{"formula": "hydroxylated monoclinic ZrO2(-111), with 4.5 bridging OH per nm²", "case": "surface Zr atom (bonded to 2 H and 6 O; 1.7 Å below the adsorbate-free surface's top heavy atom) beside intact adsorbed SiH3(NiPr2), coverage 0.75 per nm²", "xc": "HSE06 ΔSCF on r2SCAN+rVV10 geometries", "remark": "its lab check passed, but had no case like this; its calibration, in a metal, may not carry over; a bond of the surface opens; less sure for a transition metal in a compound", "EB(Zr 3d5/2) (adsorbate-free surface E_vac = 0, calibrated to one experimental line) [eV]": 185.62}